Q: What does GGA-PBEsol give for Na2InGaSe4 in I-4 (under 0.5 GPa)?
A: The lowest optical phonon frequency at Γ (imaginary shown as negative) is 47.08 cm-1.

Task: estimate the PET-OMAD-S (machine-learned potential) result for Y2ZrScP2 in Immm (biaxial ε∥ = -1.6%, (001) plane).
Answer: lowest optical phonon frequency at Γ (imaginary shown as negative) 129.1 cm-1

Task: estimate the optB88-vdW result for MoSeTe in P-3m1.
Answer: lowest optical phonon frequency at Γ (imaginary shown as negative) 21.58 cm-1

Q: What does r²SCAN give for Gd3RhZn2 in P4/mmm?
A: The lowest optical phonon frequency at Γ (imaginary shown as negative) is 45.71 cm-1.

Task: estimate the MACE-MPA-0 (machine-learned potential) result for Co2AlSi in Fm-3m (+0.8% biaxial strain in the (110) plane).
Answer: lowest optical phonon frequency at Γ (imaginary shown as negative) 221.6 cm-1

Task: estimate the GGA-PBEsol result for SrSnTeO6 in P312.
Answer: lowest optical phonon frequency at Γ (imaginary shown as negative) 124.3 cm-1, relative permittivity εr (electronic contribution, averaged over directions) 3.522, polarization-averaged long-wavelength refractive index 1.877 and birefringence Δn (ne − no) -0.187

Q: What does PET-OMat-S (machine-learned potential) give for FePb2 in I4/mcm?
A: The lowest optical phonon frequency at Γ (imaginary shown as negative) is 50.68 cm-1.

Task: estimate the GGA-PBEsol result for NbAu in P2_1/m.
Answer: lowest optical phonon frequency at Γ (imaginary shown as negative) 53.91 cm-1

Q: What does GGA-PBEsol give for CaPtTe in I4_1md?
A: The lowest optical phonon frequency at Γ (imaginary shown as negative) is 22.32 cm-1.

Q: What does PET-OMat-S (machine-learned potential) give for NaInTe2 in R-3m?
A: The lowest optical phonon frequency at Γ (imaginary shown as negative) is 52.61 cm-1.

Q: What does HSE give for Na4Be4AsP3 in Imm2?
A: The lowest optical phonon frequency at Γ (imaginary shown as negative) is 88.03 cm-1.

Q: What does r2SCAN+rVV10 give for SrPb2O2Br2 in C2/m (cell parameters taken from SrPb2O2Cl2)?
A: The lowest optical phonon frequency at Γ (imaginary shown as negative) is 39.44 cm-1.

Task: estimate the MACE-MPA-0 (machine-learned potential) result for Mg3Y2Lu in P4/mmm.
Answer: lowest optical phonon frequency at Γ (imaginary shown as negative) 66.58 cm-1

Q: What does PET-OMAD-S (machine-learned potential) give for PdCuZn in I4mm (on the lattice of PdAuZn)?
A: The lowest optical phonon frequency at Γ (imaginary shown as negative) is 118.6 cm-1.

Task: estimate the HSE result for CdZn3S3Te in P3m1 (under 1 GPa).
Answer: lowest optical phonon frequency at Γ (imaginary shown as negative) 39.60 cm-1

Task: estimate the HSE result for La2Ga2O2Se3S in Pmc2_1.
Answer: lowest optical phonon frequency at Γ (imaginary shown as negative) 55.10 cm-1